Calculated properties

r2SCAN meta-GGA run on Sn4Au4ZrHf2 (I-42m) finished: mean electron mass = 0.61 m_e